DFT results

Within a calculation of effective masses (r2SCAN on HSE06's structure, without spin-orbit coupling), B2GaN3 [Cmc21, No. 36] is found to have a distance from the electrons' edge to the other spin's of 0.00 eV, an electrons' distance to the next band at their edge of 1.23 eV, a holes' least distance to the next band, among the states near their edge of 0.00 eV, a hole mass in the lightest direction of 0.93 mₑ, a hole mass in the heaviest direction of 1.46 mₑ and a distance from the holes' edge to the other spin's of 0.00 eV. When MgSe (Fm-3m) is measured, the density is 4.21 g/cm³ (rock salt). When MgSe (phase not stated) is measured, the cohesive energy is 662 kJ/mol, or 3.43 eV per atom (heats of formation). rock-salt magnesium selenide [Fm-3m, No. 225] was studied in r2SCAN+rVV10, where its density equals 4.23 g/cm³, its energy above competing phases equals -720 meV/atom and its cohesive energy equals 3.73 eV/atom.